Simulation summary

Calculations on triclinic C6H5FN2 [P-1] (4 GPa) with r2SCAN+D3(BJ) yield a mean atomic volume of 8 Å³ per atom.

With HSE12s, we obtain for ZrTi5Ga2O2 [Amm2] a mean atomic volume of 14 Å³ per atom.